DFT results

* LiH2N (space group C2/c): evGW0@r2SCAN calculated direct band gap 5.472 eV
* RbAuSe (space group Cmcm): HSE calculated direct band gap 2.866 eV